Calculated properties

AMSET without the carriers' screening of phonons (r²SCAN's bands fitted to HSE06's, with spin-orbit coupling) gives Ca1 Cd1 Sb2 Zn1 [P3m1] (temperature: 300, bands: hse06, carriers: electrons, doping: 19) an n-type Seebeck coefficient S (10¹⁹ cm⁻³, 300 K, AMSET) of -180 μV/K, an AMSET power factor at room temperature and optimal electron doping of 12.8 μW/(cm K²), a peak n-type thermoelectric power factor S²σ at room temperature along the most favorable axis, from AMSET of 18.3 μW/(cm K²), a thermoelectric power factor (PF) anisotropy ratio, best/worst axis, with electron doping optimised for the best axis (AMSET, T = 300 K) of 12.2 and a peak dimensionless figure of merit for electron carriers at room temperature with an assumed phonon thermal conductivity κph of 0.28.
AMSET without the carriers' screening of phonons (r²SCAN's bands fitted to HSE06's, with spin-orbit coupling) predicts that N3 Rb1 Zr2 [P-3m1] (temperature: 300, bands: hse06, carriers: electrons, doping: 19) has an n-type Seebeck coefficient S (10¹⁹ cm⁻³, 300 K, AMSET) of -279 μV/K, an AMSET power factor at room temperature and optimal electron doping of 9.6 μW/(cm K²), a peak n-type thermoelectric power factor S²σ at room temperature along the most favorable axis, from AMSET of 10.1 μW/(cm K²), a thermoelectric power factor (PF) anisotropy ratio, best/worst axis, with electron doping optimised for the best axis (AMSET, T = 300 K) of 1.1 and a peak dimensionless figure of merit for electron carriers at room temperature with an assumed phonon thermal conductivity κph of 0.27.
AMSET without the carriers' screening of phonons (r²SCAN's bands fitted to HSE06's, with spin-orbit coupling) predicts that Cs1 Ga1 Ge28 P4 [F-43m] (temperature: 300, bands: hse06, carriers: electrons, doping: 19) has an n-type Seebeck coefficient S (10¹⁹ cm⁻³, 300 K, AMSET) of -230 μV/K, an AMSET power factor at room temperature and optimal electron doping of 40.7 μW/(cm K²), a peak n-type thermoelectric power factor S²σ at room temperature along the most favorable axis, from AMSET of 40.7 μW/(cm K²), a thermoelectric power factor (PF) anisotropy ratio, best/worst axis, with electron doping optimised for the best axis (AMSET, T = 300 K) of 1.0 and a peak dimensionless figure of merit for electron carriers at room temperature with an assumed phonon thermal conductivity κph of 0.80.
AMSET (r²SCAN's bands fitted to HSE06's, with spin-orbit coupling) predicts that Ga4 Hg1 O8 Zn1 [F-43m] (temperature: 300, bands: hse06, carriers: electrons, doping: 19) has an n-type Seebeck coefficient S (10¹⁹ cm⁻³, 300 K, AMSET) of -110 μV/K, an AMSET power factor at room temperature and optimal electron doping of 3.6 μW/(cm K²), a peak n-type thermoelectric power factor S²σ at room temperature along the most favorable axis, from AMSET of 3.6 μW/(cm K²), a thermoelectric power factor (PF) anisotropy ratio, best/worst axis, with electron doping optimised for the best axis (AMSET, T = 300 K) of 1.0 and a peak dimensionless figure of merit for electron carriers at room temperature with an assumed phonon thermal conductivity κph of 0.10.
AMSET without the carriers' screening of phonons (r²SCAN's bands fitted to HSE06's, with spin-orbit coupling) predicts that Ca3 Hg3 Sb4 [I-43d] (temperature: 300, bands: hse06, carriers: electrons, doping: 19) has an n-type Seebeck coefficient S (10¹⁹ cm⁻³, 300 K, AMSET) of -212 μV/K, an AMSET power factor at room temperature and optimal electron doping of 37.0 μW/(cm K²), a peak n-type thermoelectric power factor S²σ at room temperature along the most favorable axis, from AMSET of 37.0 μW/(cm K²), a thermoelectric power factor (PF) anisotropy ratio, best/worst axis, with electron doping optimised for the best axis (AMSET, T = 300 K) of 1.0 and a peak dimensionless figure of merit for electron carriers at room temperature with an assumed phonon thermal conductivity κph of 0.67.
AMSET (r²SCAN's bands fitted to HSE06's, with spin-orbit coupling) predicts that Ge2Si2BrCl [P-3m1] (temperature: 300, bands: hse06, carriers: electrons, doping: 19) has an n-type Seebeck coefficient S (10¹⁹ cm⁻³, 300 K, AMSET) of -141 μV/K.
AMSET without the carriers' screening of phonons (r²SCAN's bands fitted to HSE06's, with spin-orbit coupling) gives Sr2CuBi [Fm-3m] (temperature: 300, bands: hse06, carriers: electrons, doping: 19) an n-type Seebeck coefficient S (10¹⁹ cm⁻³, 300 K, AMSET) of -311 μV/K and a thermoelectric power factor (PF) anisotropy ratio, best/worst axis, with electron doping optimised for the best axis (AMSET, T = 300 K) of 1.0.
AMSET without the carriers' screening of phonons (r²SCAN's bands fitted to HSE06's, with spin-orbit coupling) gives BaZrN2 [P4/nmm] (temperature: 300, bands: hse06, carriers: electrons, doping: 19) an n-type Seebeck coefficient S (10¹⁹ cm⁻³, 300 K, AMSET) of -216 μV/K, an AMSET power factor at room temperature and optimal electron doping of 3.4 μW/(cm K²), a peak n-type thermoelectric power factor S²σ at room temperature along the most favorable axis, from AMSET of 5.0 μW/(cm K²), a thermoelectric power factor (PF) anisotropy ratio, best/worst axis, with electron doping optimised for the best axis (AMSET, T = 300 K) of 1000 and a peak dimensionless figure of merit for electron carriers at room temperature with an assumed phonon thermal conductivity κph of 0.10.
AMSET without the carriers' screening of phonons (r²SCAN's bands fitted to HSE06's, with spin-orbit coupling) predicts that TiFeCoAl [F-43m] (temperature: 300, bands: hse06, carriers: electrons, doping: 19) has an n-type Seebeck coefficient S (10¹⁹ cm⁻³, 300 K, AMSET) of -477 μV/K, an AMSET power factor at room temperature and optimal electron doping of 114.0 μW/(cm K²), a peak n-type thermoelectric power factor S²σ at room temperature along the most favorable axis, from AMSET of 114.0 μW/(cm K²), a thermoelectric power factor (PF) anisotropy ratio, best/worst axis, with electron doping optimised for the best axis (AMSET, T = 300 K) of 1.0 and a peak dimensionless figure of merit for electron carriers at room temperature with an assumed phonon thermal conductivity κph of 1.79.
AMSET (r²SCAN's bands fitted to HSE06's, with spin-orbit coupling) gives Ga3 O8 Rh1 Zn2 [R-3m] (temperature: 300, bands: hse06, carriers: electrons, doping: 19) an n-type Seebeck coefficient S (10¹⁹ cm⁻³, 300 K, AMSET) of -134 μV/K, an AMSET power factor at room temperature and optimal electron doping of 4.0 μW/(cm K²), a peak n-type thermoelectric power factor S²σ at room temperature along the most favorable axis, from AMSET of 4.0 μW/(cm K²), a thermoelectric power factor (PF) anisotropy ratio, best/worst axis, with electron doping optimised for the best axis (AMSET, T = 300 K) of 1.0 and a peak dimensionless figure of merit for electron carriers at room temperature with an assumed phonon thermal conductivity κph of 0.10.
AMSET (r²SCAN's bands fitted to HSE06's, with spin-orbit coupling) gives Ga1 O4 Sb1 [I41md] (temperature: 300, bands: hse06, carriers: electrons, doping: 19) an n-type Seebeck coefficient S (10¹⁹ cm⁻³, 300 K, AMSET) of -116 μV/K, an AMSET power factor at room temperature and optimal electron doping of 3.8 μW/(cm K²), a peak n-type thermoelectric power factor S²σ at room temperature along the most favorable axis, from AMSET of 4.3 μW/(cm K²), a thermoelectric power factor (PF) anisotropy ratio, best/worst axis, with electron doping optimised for the best axis (AMSET, T = 300 K) of 1.3 and a peak dimensionless figure of merit for electron carriers at room temperature with an assumed phonon thermal conductivity κph of 0.10.
AMSET without the carriers' screening of phonons (r²SCAN's bands fitted to HSE06's, with spin-orbit coupling) predicts that Cu7 Na1 Se8 Ti2 [F-43m] (temperature: 300, bands: hse06, carriers: electrons, doping: 19) has an n-type Seebeck coefficient S (10¹⁹ cm⁻³, 300 K, AMSET) of -603 μV/K, an AMSET power factor at room temperature and optimal electron doping of 7.5 μW/(cm K²), a peak n-type thermoelectric power factor S²σ at room temperature along the most favorable axis, from AMSET of 7.5 μW/(cm K²), a thermoelectric power factor (PF) anisotropy ratio, best/worst axis, with electron doping optimised for the best axis (AMSET, T = 300 K) of 1.0 and a peak dimensionless figure of merit for electron carriers at room temperature with an assumed phonon thermal conductivity κph of 0.21.
AMSET without the carriers' screening of phonons (r²SCAN's bands fitted to HSE06's, with spin-orbit coupling) gives In2 S2 Te3 [C2/m] (temperature: 300, bands: hse06, carriers: electrons, doping: 19) an n-type Seebeck coefficient S (10¹⁹ cm⁻³, 300 K, AMSET) of -169 μV/K, an AMSET power factor at room temperature and optimal electron doping of 6.5 μW/(cm K²), a peak n-type thermoelectric power factor S²σ at room temperature along the most favorable axis, from AMSET of 10.4 μW/(cm K²), a thermoelectric power factor (PF) anisotropy ratio, best/worst axis, with electron doping optimised for the best axis (AMSET, T = 300 K) of 3.1 and a peak dimensionless figure of merit for electron carriers at room temperature with an assumed phonon thermal conductivity κph of 0.16.
AMSET without the carriers' screening of phonons (r²SCAN's bands fitted to HSE06's, with spin-orbit coupling) predicts that AgZnAuSiTe4 [I-4] (temperature: 300, bands: hse06, carriers: electrons, doping: 19) has an n-type Seebeck coefficient S (10¹⁹ cm⁻³, 300 K, AMSET) of -79 μV/K, an AMSET power factor at room temperature and optimal electron doping of 4.6 μW/(cm K²), a peak n-type thermoelectric power factor S²σ at room temperature along the most favorable axis, from AMSET of 4.6 μW/(cm K²), a thermoelectric power factor (PF) anisotropy ratio, best/worst axis, with electron doping optimised for the best axis (AMSET, T = 300 K) of 1.0 and a peak dimensionless figure of merit for electron carriers at room temperature with an assumed phonon thermal conductivity κph of 0.12.
AMSET without the carriers' screening of phonons (r²SCAN's bands fitted to HSE06's, with spin-orbit coupling) predicts that Mg3 Sb2 [P213] (temperature: 300, bands: hse06, carriers: electrons, doping: 19) has an n-type Seebeck coefficient S (10¹⁹ cm⁻³, 300 K, AMSET) of -428 μV/K, an AMSET power factor at room temperature and optimal electron doping of 32.7 μW/(cm K²), a peak n-type thermoelectric power factor S²σ at room temperature along the most favorable axis, from AMSET of 32.7 μW/(cm K²), a thermoelectric power factor (PF) anisotropy ratio, best/worst axis, with electron doping optimised for the best axis (AMSET, T = 300 K) of 1.0 and a peak dimensionless figure of merit for electron carriers at room temperature with an assumed phonon thermal conductivity κph of 0.70.
AMSET, without screening, in r²SCAN with spin-orbit coupling gives Al1 In1 Sb2 [I-42d] (temperature: 300, carriers: electrons, doping: 19) an n-type Seebeck coefficient S (10¹⁹ cm⁻³, 300 K, AMSET) of -169 μV/K.